{"compound": "bare Cu(111) surface", "system": "ordered monolayer of the phosphonic acid C6H6F9O3P (R-PO(OH)2 → RPO3H* + ½ H2, R = 1H,1H,2H,2H-perfluorohexyl), Γ = 2.6 molecules nm⁻², 1/cell", "method": "rev-vdW-DF2", "remark": "this kind of calculation missed its lab check; such changes were mostly too negative", "coating-induced work function change [eV]": -0.72}